[r²SCAN+rVV10] Ni2V4O9 [P-3c1, no. 165]: calculated band-gap energy = 0.00 eV
[r2SCAN meta-GGA] Y(SeH)2Br [P21/m]: calculated band-gap energy = 2.17 eV